formula; space group; system; functional; surface energy γ [J/m²]
(011)-oriented Zr2IrPtAuHg surface; No. 38; -; DFT-r2SCAN; 1.57
(001)-oriented NiAuZn surface; No. 99; ISPIN = 1; r²SCAN+rVV10; 1.18